## individual silver adatom on the surface of monolayer 1T-PtS2
transition-state theory on rev-vdW-DF2 with r2SCAN+rVV10's prefactor results
remark: the same calculation in r2SCAN+rVV10 missed its lab check on barriers
rate per path of hopping in the easiest direction (25 °C): 1.9e+09 s⁻¹
rate per path of hopping in the easiest direction (100 °C): 7.4e+09 s⁻¹
rate per path of hopping in the easiest direction (250 °C): 3.4e+10 s⁻¹

## individual tungsten adatom on a two-monolayer pseudomorphic titanium film on Ta(110)
transition-state theory on r2SCAN+rVV10 with PBEsol's prefactor results
remark: not checked against measurements; the search for paths was incomplete; the added element's arrangement is assumed
rate per path of hopping in the easiest direction (25 °C): 6.1e+08 s⁻¹
rate per path of hopping in the easiest direction (100 °C): 3.6e+09 s⁻¹
rate per path of hopping in the easiest direction (250 °C): 2.7e+10 s⁻¹
rate per path of hopping in the easiest direction (400 °C): 8.2e+10 s⁻¹

## single Cu adatom on Ru(0001) with Bi in a quarter of its top layer
transition-state theory on RPBE with PBEsol's prefactor results
remark: not checked against measurements; the clean slab's structure differs between functionals; the added element's arrangement is assumed
rate per path of hopping in the easiest direction (25 °C): 2100 s⁻¹
rate per path of hopping in the easiest direction (100 °C): 160000 s⁻¹
rate per path of hopping in the easiest direction (250 °C): 2.2e+07 s⁻¹
rate per path of hopping in the easiest direction (400 °C): 3.3e+08 s⁻¹

## single Co adatom on Co(0001) with a 3:1 Co:Cr mixed surface layer
transition-state theory on r2SCAN+rVV10 with RPBE's prefactor results
remark: not checked against measurements; the added element's arrangement is assumed
rate per path of hopping in the easiest direction (25 °C): 3.4 s⁻¹
rate per path of hopping in the easiest direction (100 °C): 870 s⁻¹
rate per path of hopping in the easiest direction (250 °C): 480000 s⁻¹
rate per path of hopping in the easiest direction (400 °C): 1.6e+07 s⁻¹